GGA-PBE run on HfNiSi (F-43m) finished: elastic constant C44 = 88.01 GPa, Poisson's ratio (Hill average) = 0.264, longitudinal speed of sound in a polycrystal = 5.474 km/s, transverse speed of sound in a polycrystal = 3.102 km/s, elastic Debye temperature = 405.8 K